Calculated properties

Task: estimate the r2SCAN result for an In atom (neighbours O at 2.10, 2.12, 2.15, 2.23 and 2.36 Å; nearest metal Ga at 3.05 Å; 2.17 Å from the defect) with the most spin in its sphere at an O vacancy (charge +1; the missing O was bonded to 3 In and 1 Ga; nearest metals In at 2.1 Å, In at 2.2 Å, In at 2.3 Å, Ga at 2.3 Å and Ga at 3.3 Å) in amorphous InGaZnO4 (remark: not checked against measurements; a learned potential made the glass; it may ionize in a larger cell; this method's Ga and In couplings were 30 to 70% too small in two measured radicals; the isotropic part lacks core polarization; this form is never the stable one in HSE06).
Answer: isotropic ¹¹⁵In hyperfine coupling 1810 MHz, principal ¹¹⁵In hyperfine value (smallest in size) 1764 MHz, principal ¹¹⁵In hyperfine value (middle in size) 1766 MHz and principal ¹¹⁵In hyperfine value (largest in size) 1900 MHz

Q: What does r2SCAN give for an In atom (neighbours O at 2.09, 2.09 and 2.28 Å; nearest metal Ga at 3.04 Å; 2.22 Å from the defect) with the most spin in its sphere at an O vacancy holding one H (charge 0; as H on metal; the missing O was bonded to 2 In and 1 Ga; nearest metals Ga at 1.8 Å, In at 2.2 Å, In at 2.3 Å, Ga at 3.0 Å and Ga at 3.4 Å) in amorphous In-Ga oxide (In:Ga = 1:2) (remark: not checked against measurements; a learned potential made the glass; this method's Ga and In couplings were 30 to 70% too small in two measured radicals; the isotropic part lacks core polarization; this form is never the stable one in HSE06)?
A: The isotropic ¹¹⁵In hyperfine coupling is 7598 MHz, the principal ¹¹⁵In hyperfine value (smallest in size) is 7504 MHz, the principal ¹¹⁵In hyperfine value (middle in size) is 7505 MHz and the principal ¹¹⁵In hyperfine value (largest in size) is 7785 MHz.

Q: What does r2SCAN give for an In atom (neighbours O at 2.06, 2.12, 2.15, 2.20 and 2.23 Å; nearest metal Ga at 2.99 Å; 4.3 Å from the defect) at an O vacancy (charge +1; the missing O was bonded to 2 In, 1 Ga and 1 Zn; nearest metals Zn at 2.1 Å, In at 2.2 Å, In at 2.3 Å, Ga at 2.5 Å and In at 3.3 Å) in amorphous multicomponent oxide with In, Ga and Zn cations in a mole ratio of 1:2:1 (remark: not checked against measurements; a learned potential made the glass; this method's Ga and In couplings were 30 to 70% too small in two measured radicals; the isotropic part lacks core polarization; this form is never the stable one in HSE06)?
A: The isotropic ¹¹⁵In hyperfine coupling is 174 MHz, the principal ¹¹⁵In hyperfine value (smallest in size) is 172 MHz, the principal ¹¹⁵In hyperfine value (middle in size) is 173 MHz and the principal ¹¹⁵In hyperfine value (largest in size) is 178 MHz.

Q: What does r2SCAN give for an In atom (neighbours O at 2.10, 2.10, 2.10 and 2.26 Å; nearest metal Zn at 2.89 Å; 1.81 Å from the defect) with the most spin in its sphere at an O vacancy (charge +1; the missing O was bonded to 1 In and 3 Zn; nearest metals Zn at 1.7 Å, In at 1.8 Å, Zn at 2.2 Å, Zn at 2.7 Å and In at 3.2 Å) in a-InZnO (In:Zn = 1:2) (remark: not checked against measurements; a learned potential made the glass; it may ionize in a larger cell; this method's Ga and In couplings were 30 to 70% too small in two measured radicals; the isotropic part lacks core polarization; this form is never the stable one in HSE06)?
A: The isotropic ¹¹⁵In hyperfine coupling is 1826 MHz, the principal ¹¹⁵In hyperfine value (smallest in size) is 1781 MHz, the principal ¹¹⁵In hyperfine value (middle in size) is 1781 MHz and the principal ¹¹⁵In hyperfine value (largest in size) is 1916 MHz.

Task: estimate the HSE06 on r²SCAN geometries result for an In atom (neighbours O at 2.03, 2.17, 2.20 and 2.27 Å; nearest metal Zn at 2.78 Å; 1.98 Å from the defect) with the most spin in its sphere at an O vacancy (charge +1; the missing O was bonded to 1 In and 2 Zn; nearest metals Zn at 1.6 Å, In at 2.0 Å, Zn at 2.5 Å, Zn at 3.3 Å and Zn at 3.4 Å) in amorphous multicomponent oxide with In, Ga and Zn cations in a mole ratio of 2:1:3 (remark: not checked against measurements; a learned potential made the glass; the structure isn't a minimum in HSE06; it may ionize in a larger cell; this method's Ga and In couplings were 30 to 70% too small in two measured radicals; the isotropic part lacks core polarization; this form is never the stable one in HSE06).
Answer: isotropic ¹¹⁵In hyperfine coupling 2504 MHz, principal ¹¹⁵In hyperfine value (smallest in size) 2437 MHz, principal ¹¹⁵In hyperfine value (middle in size) 2442 MHz and principal ¹¹⁵In hyperfine value (largest in size) 2635 MHz

Task: estimate the HSE06 on r²SCAN geometries result for an In atom (neighbours O at 2.08, 2.13, 2.21, 2.21 and 2.27 Å; nearest metal Zn at 3.30 Å; 5.21 Å from the defect) at an O vacancy holding two H (charge +1; as H2; the missing O was bonded to 2 In, 1 Ga and 1 Zn; nearest metals Ga at 2.0 Å, Zn at 2.6 Å, In at 2.8 Å, In at 3.1 Å and In at 3.6 Å) in amorphous multicomponent oxide with In, Ga and Zn cations in a mole ratio of 3:2:1 (remark: not checked against measurements; a learned potential made the glass; it may ionize in a larger cell; this method's Ga and In couplings were 30 to 70% too small in two measured radicals; the isotropic part lacks core polarization; this form is never the stable one in HSE06).
Answer: isotropic ¹¹⁵In hyperfine coupling 402 MHz, principal ¹¹⁵In hyperfine value (smallest in size) 395 MHz, principal ¹¹⁵In hyperfine value (middle in size) 395 MHz and principal ¹¹⁵In hyperfine value (largest in size) 414 MHz

Task: estimate the r2SCAN result for an In atom (neighbours O at 2.14, 2.19, 2.20, 2.22, 2.31 and 2.34 Å; nearest metal In at 3.30 Å; 4.3 Å from the defect) at an O vacancy (charge +1; the missing O was bonded to 3 In and 1 Zn; nearest metals In at 1.9 Å, Zn at 2.2 Å, In at 2.3 Å, In at 2.4 Å and Ga at 3.3 Å) in amorphous In-Ga-Zn oxide (In:Ga:Zn = 2:1:1) (remark: not checked against measurements; a learned potential made the glass; this method's Ga and In couplings were 30 to 70% too small in two measured radicals; the isotropic part lacks core polarization; this form is never the stable one in HSE06).
Answer: isotropic ¹¹⁵In hyperfine coupling 97.0 MHz, principal ¹¹⁵In hyperfine value (smallest in size) 94.0 MHz, principal ¹¹⁵In hyperfine value (middle in size) 94.0 MHz and principal ¹¹⁵In hyperfine value (largest in size) 103 MHz

Task: estimate the LAK on r²SCAN geometries result for an In atom (neighbours O at 2.06, 2.09, 2.11, 2.13 and 2.16 Å; nearest metal In at 3.20 Å; 2.17 Å from the defect) at an O vacancy (charge +1; the missing O was bonded to 2 In, 1 Ga and 1 Zn; nearest metals Ga at 1.6 Å, In at 2.2 Å, In at 2.3 Å, Zn at 2.6 Å and Ga at 3.2 Å) in amorphous multicomponent oxide with In, Ga and Zn cations in a mole ratio of 3:1:1 (remark: not checked against measurements; a learned potential made the glass; the structure isn't a minimum in HSE06; it may ionize in a larger cell; the isotropic part lacks core polarization; this form is never the stable one in HSE06).
Answer: isotropic ¹¹⁵In hyperfine coupling 60.0 MHz, principal ¹¹⁵In hyperfine value (smallest in size) 55.0 MHz, principal ¹¹⁵In hyperfine value (middle in size) 57.0 MHz and principal ¹¹⁵In hyperfine value (largest in size) 68.0 MHz

Q: What does r2SCAN give for an In atom (neighbours O at 2.02, 2.06, 2.07 and 2.09 Å; nearest metal In at 3.19 Å; 2.45 Å from the defect) at an O vacancy (charge +1; the missing O was bonded to 2 In and 2 Ga; nearest metals Ga at 1.8 Å, Ga at 2.1 Å, In at 2.2 Å, In at 2.5 Å and Zn at 3.3 Å) in amorphous multicomponent oxide with In, Ga and Zn cations in a mole ratio of 2:3:1 (remark: not checked against measurements; a learned potential made the glass; this method's Ga and In couplings were 30 to 70% too small in two measured radicals; the isotropic part lacks core polarization; this form is never the stable one in HSE06)?
A: The isotropic ¹¹⁵In hyperfine coupling is 193 MHz, the principal ¹¹⁵In hyperfine value (smallest in size) is 182 MHz, the principal ¹¹⁵In hyperfine value (middle in size) is 184 MHz and the principal ¹¹⁵In hyperfine value (largest in size) is 213 MHz.

Q: What does LAK on r²SCAN geometries give for an In atom (neighbours O at 2.05, 2.10, 2.13, 2.15 and 2.27 Å; nearest metal In at 3.15 Å; 4.4 Å from the defect) at an O vacancy (charge +1; the missing O was bonded to 3 In; nearest metals In at 1.9 Å, In at 2.0 Å, In at 2.9 Å, In at 3.6 Å and In at 3.7 Å) in amorphous In2O3 (remark: not checked against measurements; a learned potential made the glass; it may ionize in a larger cell; the isotropic part lacks core polarization; this form is never the stable one in HSE06)?
A: The isotropic ¹¹⁵In hyperfine coupling is 104 MHz, the principal ¹¹⁵In hyperfine value (smallest in size) is 100 MHz, the principal ¹¹⁵In hyperfine value (middle in size) is 101 MHz and the principal ¹¹⁵In hyperfine value (largest in size) is 111 MHz.

Task: estimate the LAK on r²SCAN geometries result for an In atom (neighbours O at 2.03, 2.03, 2.15 and 2.24 Å; nearest metal Zn at 3.01 Å; 2.07 Å from the defect) at an O vacancy (charge +1; the missing O was bonded to 1 In, 1 Ga and 1 Zn; nearest metals Ga at 1.7 Å, Zn at 2.0 Å, In at 2.1 Å, In at 3.3 Å and Zn at 3.4 Å) in amorphous multicomponent oxide with In, Ga and Zn cations in a mole ratio of 2:1:2 (remark: not checked against measurements; a learned potential made the glass; the structure isn't a minimum in HSE06; the isotropic part lacks core polarization; this form is never the stable one in HSE06).
Answer: isotropic ¹¹⁵In hyperfine coupling 115 MHz, principal ¹¹⁵In hyperfine value (smallest in size) 81.0 MHz, principal ¹¹⁵In hyperfine value (middle in size) 85.0 MHz and principal ¹¹⁵In hyperfine value (largest in size) 178 MHz

Task: estimate the HSE06 on r²SCAN geometries result for an In atom (neighbours O at 2.04, 2.11, 2.12, 2.27 and 2.40 Å; nearest metal Zn at 3.27 Å; 5.8 Å from the defect) at an O vacancy (charge +1; the missing O was bonded to 1 In and 3 Zn; nearest metals In at 1.8 Å, Zn at 1.9 Å, Zn at 2.2 Å, Zn at 2.6 Å and Zn at 3.3 Å) in amorphous In-Zn oxide (In:Zn = 1:1) (remark: not checked against measurements; a learned potential made the glass; it may ionize in a larger cell; this method's Ga and In couplings were 30 to 70% too small in two measured radicals; the isotropic part lacks core polarization; this form is never the stable one in HSE06).
Answer: isotropic ¹¹⁵In hyperfine coupling 57.5 MHz, principal ¹¹⁵In hyperfine value (smallest in size) 56.6 MHz, principal ¹¹⁵In hyperfine value (middle in size) 56.7 MHz and principal ¹¹⁵In hyperfine value (largest in size) 59.2 MHz

Task: estimate the LAK on r²SCAN geometries result for an In atom (neighbours O at 2.04, 2.08, 2.12, 2.20 and 2.24 Å; nearest metal In at 3.02 Å; 3.03 Å from the defect) at interstitial H (charge 0; as H on metal; nearest metals Zn at 1.7 Å, Zn at 1.7 Å, In at 3.0 Å, Ga at 3.3 Å and Zn at 3.7 Å) in amorphous multicomponent oxide with In, Ga and Zn cations in a mole ratio of 5:1:6 (remark: a learned potential made the glass; the structure isn't a minimum in HSE06; the isotropic part lacks core polarization; this form is never the stable one in HSE06).
Answer: isotropic ¹¹⁵In hyperfine coupling -45.2 MHz, principal ¹¹⁵In hyperfine value (smallest in size) -44.4 MHz, principal ¹¹⁵In hyperfine value (middle in size) -45.0 MHz and principal ¹¹⁵In hyperfine value (largest in size) -46.1 MHz

Task: estimate the HSE06 on r²SCAN geometries result for an In atom (neighbours O at 2.14, 2.14, 2.19, 2.19, 2.20 and 2.31 Å; nearest metal Zn at 3.03 Å; 4.34 Å from the defect) at an O vacancy (charge +1; the missing O was bonded to 3 In; nearest metals In at 1.8 Å, In at 2.3 Å, In at 3.4 Å, In at 3.6 Å and In at 3.7 Å) in a-InZnO (In:Zn = 2:1) (remark: not checked against measurements; a learned potential made the glass; it may ionize in a larger cell; this method's Ga and In couplings were 30 to 70% too small in two measured radicals; the isotropic part lacks core polarization; this form is never the stable one in HSE06).
Answer: isotropic ¹¹⁵In hyperfine coupling 103 MHz, principal ¹¹⁵In hyperfine value (smallest in size) 99.0 MHz, principal ¹¹⁵In hyperfine value (middle in size) 100 MHz and principal ¹¹⁵In hyperfine value (largest in size) 109 MHz

Task: estimate the LAK on r²SCAN geometries result for an In atom (neighbours O at 2.11, 2.13, 2.17, 2.22 and 2.24 Å; nearest metal Ga at 3.10 Å; 4.09 Å from the defect) at an O vacancy (charge +1; the missing O was bonded to 2 In and 2 Ga; nearest metals In at 1.8 Å, Ga at 2.0 Å, In at 2.3 Å, Ga at 2.8 Å and Ga at 3.4 Å) in a-InGaO (In:Ga = 2:1) (remark: not checked against measurements; a learned potential made the glass; it may ionize in a larger cell; the isotropic part lacks core polarization; this form is never the stable one in HSE06).
Answer: isotropic ¹¹⁵In hyperfine coupling 167 MHz, principal ¹¹⁵In hyperfine value (smallest in size) 164 MHz, principal ¹¹⁵In hyperfine value (middle in size) 165 MHz and principal ¹¹⁵In hyperfine value (largest in size) 171 MHz

Q: What does HSE06 on r²SCAN geometries give for an In atom (neighbours O at 2.12, 2.12, 2.15 and 2.36 Å; nearest metal Zn at 2.91 Å; 1.93 Å from the defect) with the most spin in its sphere at an O vacancy (charge +1; the missing O was bonded to 1 In and 3 Zn; nearest metals In at 1.9 Å, Zn at 2.0 Å, Zn at 2.1 Å, Zn at 2.3 Å and Zn at 3.4 Å) in a-InZnO (In:Zn = 1:3) (remark: not checked against measurements; a learned potential made the glass; it may ionize in a larger cell; this method's Ga and In couplings were 30 to 70% too small in two measured radicals; the isotropic part lacks core polarization; this form is never the stable one in HSE06)?
A: The isotropic ¹¹⁵In hyperfine coupling is 3441 MHz, the principal ¹¹⁵In hyperfine value (smallest in size) is 3358 MHz, the principal ¹¹⁵In hyperfine value (middle in size) is 3362 MHz and the principal ¹¹⁵In hyperfine value (largest in size) is 3603 MHz.

Q: What does HSE06 on r²SCAN geometries give for an In atom (neighbours O at 2.13, 2.16, 2.22, 2.26 and 2.36 Å; nearest metal Zn at 3.09 Å; 2.0 Å from the defect) with the most spin in its sphere at an O vacancy (charge +1; the missing O was bonded to 1 In and 2 Zn; nearest metals In at 2.0 Å, Zn at 2.1 Å, Zn at 2.2 Å, In at 3.3 Å and Ga at 3.5 Å) in amorphous In-Ga-Zn oxide (In:Ga:Zn = 3:1:2) (remark: not checked against measurements; a learned potential made the glass; this method's Ga and In couplings were 30 to 70% too small in two measured radicals; the isotropic part lacks core polarization; this form is never the stable one in HSE06)?
A: The isotropic ¹¹⁵In hyperfine coupling is 2923 MHz, the principal ¹¹⁵In hyperfine value (smallest in size) is 2847 MHz, the principal ¹¹⁵In hyperfine value (middle in size) is 2851 MHz and the principal ¹¹⁵In hyperfine value (largest in size) is 3072 MHz.